Simulation summary

Calculations on ordered Cs1.5Na0.5AuAs (No. 6) with SevenNet-l3i5 (machine-learned potential) yield a Voigt–Reuss–Hill shear modulus of 4.21 GPa, an E_VRH of 11.40 GPa, a maximum zone-centre vibrational frequency of the computational cell of 219.2 cm^-1, a ν_H of 0.355, a polycrystalline longitudinal sound velocity of 1.875 km s⁻¹ and a polycrystalline transverse sound velocity of 0.889 km s⁻¹.
Calculations on CaSc4Ga5 (No. 123) with r²SCAN yield a formation enthalpy of -0.61 eV/atom.
Calculations on Sc2CrO6 (I-42m) with GGA-PBEsol yield a strong-absorption onset (α = 10 μm⁻¹) of 2.568 eV, a R(589 nm) of 24.35 %, a n at 589 nm of 2.948, an extinction coefficient κ (λ = 589 nm) of 0.001, a n at 193 nm of 2.216 and an extinction coefficient κ (λ = 193 nm) of 1.204.
Calculations on the (001) surface of Rb2PdH2 (I4/mmm) (6.3 Å film) with HSE yield a γ_surf of 0.09 J/m².